{"compound": "iodine(V) fluoride (IF5)", "space_group": "I4, tetragonal", "method": "vdW-DF-cx", "density [g/cm^3]": 3.60, "formation energy ΔEcp relative to the most competing phases [meV atom⁻¹]": 6, "measured": "IF5 (C2/c): density 3.75 g/cm³ (273 K)"}
{"compound": "LaBiO2Te", "space_group": "I4mm", "method": "r2SCAN+D4", "density [g/cm^3]": 8.00, "formation energy ΔEcp relative to the most competing phases [meV atom⁻¹]": 40}
{"compound": "SrRuSi", "space_group": "P4/nmm", "system": "no spin", "method": "GGA-PBE", "density [g/cm^3]": 4.79, "atomisation energy per atom [eV/atom]": 4.89, "DOS(EF) [per eV per atom]": 0.38}
{"compound": "hafnium metal (Hf)", "space_group": "P6/mmm, hexagonal", "method": "r²SCAN", "density [g/cm^3]": 13.44, "formation energy ΔEcp relative to the most competing phases [meV atom⁻¹]": 34, "atomisation energy per atom [eV/atom]": 6.33, "DOS(EF) [per eV per atom]": 0.67, "measured": "Hf (P63/mmc): cohesive energy 619 kJ/mol (atomisation enthalpy); Hf (α, hexagonal, P63/mmc): density 13.31 g/cm³ (293 K)"}
{"compound": "CaPtCd", "space_group": "Pnma", "method": "r²SCAN", "density [g/cm^3]": 8.71, "atomisation energy per atom [eV/atom]": 3.74, "DOS(EF) [per eV per atom]": 0.341}
{"compound": "ZnGe3AsF", "space_group": "Imma", "method": "r²SCAN", "density [g/cm^3]": 5.08, "formation energy ΔEcp relative to the most competing phases [meV atom⁻¹]": 40, "atomisation energy per atom [eV/atom]": 3.49, "DOS(EF) [per eV per atom]": 0.00}
{"compound": "S3Sn2Tl2", "space_group": "C2/c, monoclinic", "method": "r2SCAN+rVV10", "density [g/cm^3]": 6.44, "formation energy ΔEcp relative to the most competing phases [meV atom⁻¹]": -9, "atomisation energy per atom [eV/atom]": 3.47, "measured": "S3Sn2Tl2 (monoclinic): density 6.54 g/cm³"}
{"compound": "KLi3O2", "space_group": "P-3m1, trigonal", "method": "r2SCAN+rVV10", "density [g/cm^3]": 2.48, "formation energy ΔEcp relative to the most competing phases [meV atom⁻¹]": 90, "atomisation energy per atom [eV/atom]": 3.63}
{"compound": "In3Te4", "space_group": "R-3m, rhombohedral", "method": "r2SCAN+rVV10", "density [g/cm^3]": 6.55, "formation energy ΔEcp relative to the most competing phases [meV atom⁻¹]": 23, "atomisation energy per atom [eV/atom]": 2.97, "DOS(EF) [per eV per atom]": 0.18}
{"compound": "S5Sn2Tl2", "space_group": "C2/c, monoclinic", "method": "r2SCAN+rVV10", "density [g/cm^3]": 5.73, "formation energy ΔEcp relative to the most competing phases [meV atom⁻¹]": 10, "atomisation energy per atom [eV/atom]": 3.51, "measured": "density 5.73 g/cm³ (X-ray density, X-ray diffraction)"}
{"compound": "Sr3SiO5", "space_group": "I4/mcm", "method": "r²SCAN", "density [g/cm^3]": 4.83, "formation energy ΔEcp relative to the most competing phases [meV atom⁻¹]": 11, "atomisation energy per atom [eV/atom]": 5.91}
{"compound": "La3N6Nb2", "space_group": "I4/mmm, tetragonal", "method": "DFT-LDA", "density [g/cm^3]": 7.12, "DOS(EF) [per eV per atom]": 0.22}
{"compound": "AlNi5", "space_group": "P2/m, monoclinic", "method": "r²SCAN", "density [g/cm^3]": 8.13, "formation energy ΔEcp relative to the most competing phases [meV atom⁻¹]": 76, "atomisation energy per atom [eV/atom]": 4.68, "DOS(EF) [per eV per atom]": 0.84}
{"compound": "C4MoW3", "space_group": "P-6m2, hexagonal", "method": "r²SCAN", "density [g/cm^3]": 13.89, "formation energy ΔEcp relative to the most competing phases [meV atom⁻¹]": 0, "atomisation energy per atom [eV/atom]": 7.67, "DOS(EF) [per eV per atom]": 0.17}
{"compound": "H3SnTi2", "space_group": "P4/nmm, tetragonal", "method": "r²SCAN", "density [g/cm^3]": 5.34, "formation energy ΔEcp relative to the most competing phases [meV atom⁻¹]": 76, "atomisation energy per atom [eV/atom]": 3.67, "DOS(EF) [per eV per atom]": 0.43}
{"compound": "As2CuTm", "space_group": "I4/mmm, tetragonal", "method": "r²SCAN", "density [g/cm^3]": 8.76, "formation energy ΔEcp relative to the most competing phases [meV atom⁻¹]": 19, "DOS(EF) [per eV per atom]": 0.17}
{"compound": "Cl4Cs2Yb", "space_group": "I4/mmm, tetragonal", "method": "r2SCAN+rVV10", "density [g/cm^3]": 3.97, "formation energy ΔEcp relative to the most competing phases [meV atom⁻¹]": 6, "atomisation energy per atom [eV/atom]": 3.82}
{"compound": "chalcopyrite copper aluminium disulphide", "method": "r²SCAN", "density [g/cm^3]": 3.50, "formation energy ΔEcp relative to the most competing phases [meV atom⁻¹]": -62, "atomisation energy per atom [eV/atom]": 4.32, "measured": "density 3.45 g/cm³"}
{"compound": "ClScSi", "space_group": "P4/nmm, tetragonal", "method": "r2SCAN+rVV10", "density [g/cm^3]": 3.26, "atomisation energy per atom [eV/atom]": 4.88, "DOS(EF) [per eV per atom]": 0.262}
{"compound": "FHfN", "space_group": "R-3m, rhombohedral", "method": "r2SCAN+D4", "density [g/cm^3]": 9.01}
{"compound": "BaYSb", "space_group": "I4/mmm", "method": "r2SCAN+rVV10", "density [g/cm^3]": 5.38, "formation energy ΔEcp relative to the most competing phases [meV atom⁻¹]": 31, "atomisation energy per atom [eV/atom]": 4.16, "DOS(EF) [per eV per atom]": 0.69}
{"compound": "Be2O3Zn", "space_group": "Cc, monoclinic", "method": "r²SCAN", "density [g/cm^3]": 4.41, "formation energy ΔEcp relative to the most competing phases [meV atom⁻¹]": 68, "atomisation energy per atom [eV/atom]": 5.40}
{"compound": "Ac3B2Ir7", "space_group": "R-3m, rhombohedral", "method": "r²SCAN", "density [g/cm^3]": 16.29, "formation energy ΔEcp relative to the most competing phases [meV atom⁻¹]": 21, "atomisation energy per atom [eV/atom]": 6.70, "DOS(EF) [per eV per atom]": 0.75}
{"compound": "zinc aluminate spinel", "method": "r²SCAN", "density [g/cm^3]": 4.62, "atomisation energy per atom [eV/atom]": 5.76, "measured": "density 4.62 g/cm³ (gahnite, 298 K)"}
{"compound": "Li4Re4O7SeF16", "space_group": "Pma2", "system": "no spin", "method": "r2SCAN+rVV10", "density [g/cm^3]": 5.13, "atomisation energy per atom [eV/atom]": 4.67}
{"compound": "CsRb2TlV2O6F2", "space_group": "P-3m1", "method": "r²SCAN", "density [g/cm^3]": 4.34, "atomisation energy per atom [eV/atom]": 4.78}
{"compound": "Ca2O7Si2Zn", "space_group": "P-42_1m, tetragonal", "method": "r²SCAN", "density [g/cm^3]": 3.42, "formation energy ΔEcp relative to the most competing phases [meV atom⁻¹]": 8, "atomisation energy per atom [eV/atom]": 5.90, "measured": "density 3.357 g/cm³ (hardystonite, X-ray)"}
{"compound": "La2Rh3Si3Sr", "space_group": "Pmmn, orthorhombic", "method": "r2SCAN+rVV10", "density [g/cm^3]": 6.65, "atomisation energy per atom [eV/atom]": 5.63, "DOS(EF) [per eV per atom]": 0.374}
{"compound": "Be2CaN2", "space_group": "I4/mcm, tetragonal", "method": "r²SCAN", "density [g/cm^3]": 2.73, "formation energy ΔEcp relative to the most competing phases [meV atom⁻¹]": -92, "atomisation energy per atom [eV/atom]": 5.13}
{"compound": "Ga4As", "space_group": "P-3m1", "method": "r²SCAN", "density [g/cm^3]": 5.30, "formation energy ΔEcp relative to the most competing phases [meV atom⁻¹]": 257, "atomisation energy per atom [eV/atom]": 2.77, "DOS(EF) [per eV per atom]": 0.28}
{"compound": "AuInMgPd", "space_group": "P4/nmm, tetragonal", "method": "GGA-PBE", "density [g/cm^3]": 10.15, "formation energy ΔEcp relative to the most competing phases [meV atom⁻¹]": 20, "atomisation energy per atom [eV/atom]": 3.18, "DOS(EF) [per eV per atom]": 0.31}
{"compound": "AuGeLa", "space_group": "P6_3mc, hexagonal", "method": "GGA-PBE", "density [g/cm^3]": 9.38, "atomisation energy per atom [eV/atom]": 4.56, "DOS(EF) [per eV per atom]": 0.17}